r2SCAN meta-GGA run on Al substituting for Co at the coincidence interface of Si-terminated CoSi2(111) with N-terminated WC-type TaN(0001), substituting for Co 1.1 Å from the interface plane, one solute atom per 0.86 nm², matched at 7:12 surface cells, rotated by 10.9°, TaN strained by -2.2% and -2.2% (remark: not checked against measurements; an idealized interface, with no sites tried inside the TaN; a lower structure may exist; the clean interface may be only metastable) finished: segregation energy relative to a substitutional site in bulk CoSi2 (negative = favorable segregation) = -1.83 eV